Calculated properties

Crystal & Symmetry & measured & Functional & Theoretical band gap [eV] \\
\hline
SrBi2O6 & #162 & optical gap 1.93 eV (diffuse reflectance) & HSE06 & 2.92 \\
Ba3Sc2O6 & #139 & - & optB86b-vdW & 2.07 \\